Within PBEsol, a two-dimensional crystal of TaBiSe₄ (uniaxially strained in-plane by +0.5%, normal to a shortest lattice vector) is found to have a N(E) within ~0.2 eV of EF of 0.289 states/eV per atom, an E_strain of 0.103 meV atom⁻¹ and an in-plane uniaxial stress (+ tensile, − compressive) of 0.291 N/m.
Within rSCAN, cobalt monoboride (#62) (+1.2% [010] uniaxial strain) (remark: doubtful) is found to have a N(E) within ~0.2 eV of EF of 0.183 states/eV per atom.
L21 ZnNi₂Ge (P = 1.5 GPa) was studied in r²SCAN, where its N(E) within ~0.2 eV of EF equals 0.437 states/eV per atom and its mean carrier speed at the Fermi energy equals 6.918 10⁵ m/s.
2H-niobium diselenide (#194) was studied in GFN1-xTB (tight binding), where its N(E) within ~0.2 eV of EF equals 1.512 states/eV per atom.
Within r²SCAN+rVV10, Cr₃B₄ (#71) is found to have a N(E) within ~0.2 eV of EF of 0.609 states/eV per atom.
Al₃InCu₂ (#42) was studied in revPBE, where its N(E) within ~0.2 eV of EF equals 0.349 states/eV per atom.
RuTiCN (P63mc) was studied in LAK, where its N(E) within ~0.2 eV of EF equals 0.407 states/eV per atom.
NiCoMn₂Ge₂ (#187) (under biaxial strain of -1.5% in the (0001) plane) was studied in r²SCAN, where its N(E) within ~0.2 eV of EF equals 0.529 states/eV per atom, its electron spin polarization in an energy window around EF equals -32.01 % and its highest spin moment of any atom equals 3.413 μB.
Within WC, WNbC2 (P4/mmm) is found to have a N(E) within ~0.2 eV of EF of 0.404 states/eV per atom and a mean carrier speed at the Fermi energy of 8.132 10⁵ m/s.
Within PBEsol, vanadium dihydride (#225) (constrained to the TiH₂ lattice) is found to have a N(E) within ~0.2 eV of EF of 0.568 states/eV per atom, a mean carrier speed at the Fermi energy of 2.986 10⁵ m/s and a highest spin moment of any atom of 0.000 μB.
Within PBEsol, ZrNiAl (P-62m) (-1.5% biaxial strain in the (0001) plane) is found to have a N(E) within ~0.2 eV of EF of 0.588 states/eV per atom and an avg. in-plane stress (+ = tension) of -0.806 GPa.
Within GFN1-xTB (tight binding), Si₄CGe₃ (#38) (+3% [100] uniaxial strain) is found to have a N(E) within ~0.2 eV of EF of 0.152 states/eV per atom, an E_strain of 4.755 meV atom⁻¹ and a longitudinal stress in uniaxial tension (+) or compression (−) of 2.637 GPa.
Within TPSS, MoGe (#198) is found to have a N(E) within ~0.2 eV of EF of 0.743 states/eV per atom.
Within revPBE, cubic titanium trialuminide is found to have a N(E) within ~0.2 eV of EF of 0.580 states/eV per atom and a mean carrier speed at the Fermi energy of 5.093 10⁵ m/s.
Within PBE, LaSm (#166) (+0.75% [11̄00] uniaxial strain) is found to have a N(E) within ~0.2 eV of EF of 4.427 states/eV per atom, an electron spin polarization in an energy window around EF of 64.86 %, a highest spin moment of any atom of 5.633 μB, an E_strain of 0.087 meV atom⁻¹ and a longitudinal stress in uniaxial tension (+) or compression (−) of 0.258 GPa.
WTiO₅ (#38) was studied in PBEsol, where its N(E) within ~0.2 eV of EF equals 0.086 states/eV per atom.
Fe₄S₃Te (#99) was studied in LDA, where its N(E) within ~0.2 eV of EF equals 0.646 states/eV per atom and its highest spin moment of any atom equals 0.001 μB.
CuGaO2 (Cmc21) (+1.5% biaxial strain in the (001) plane) was studied in r²SCAN+rVV10, where its N(E) within ~0.2 eV of EF equals 0.333 states/eV per atom.
ReW₃ (#166) was studied in LDA, where its N(E) within ~0.2 eV of EF equals 0.708 states/eV per atom and its mean carrier speed at the Fermi energy equals 6.698 10⁵ m/s.
Nb₃Hf₂N₅ (#166) (P = 10 GPa) was studied in PBEsol, where its N(E) within ~0.2 eV of EF equals 0.376 states/eV per atom.
Within LDA, CrTiZrN₃ (#156) (remark: not the ground state) is found to have a N(E) within ~0.2 eV of EF of 0.416 states/eV per atom, an electron spin polarization in an energy window around EF of 6.09 % and a highest spin moment of any atom of 1.855 μB.
Within WC, WHfCSi (#160) (under biaxial strain of -0.8% in the (0001) plane) is found to have a N(E) within ~0.2 eV of EF of 0.365 states/eV per atom and a mean carrier speed at the Fermi energy of 3.661 10⁵ m/s.
A two-dimensional crystal of TiNiCdTe₄ was studied in PBEsol, where its N(E) within ~0.2 eV of EF equals 0.816 states/eV per atom and its highest spin moment of any atom equals 0.006 μB.
Within PBE+D3(BJ), VSSe (P3m1) (-0.8% biaxial strain in the (0001) plane) (remark: doubtful) is found to have a N(E) within ~0.2 eV of EF of 0.665 states/eV per atom and a highest spin moment of any atom of 0.393 μB.